Crystal & Symmetry & System & Method & Energy of formation [eV] \\
\hline
Mg14InBi & P4/mmm & neutral Mg vacancy (site 1 of 5), 32-atom cell, from the pure elements & PET-OMAD-S (machine-learned potential) & 0.79 \\